According to DFT-r2SCAN, niobium diffusing by the vacancy mechanism in Ti2N (P42/mnm) (Ti-site substitutional–vacancy pair, vacancy also on the Ti site) (remark: not checked against measurements; activation energies built on it missed their lab check) has a migration barrier (in all three dimensions) of 2.88 eV and a top of the highest hop in which the guest moves (above the lowest guest-vacancy pair) of 2.88 eV.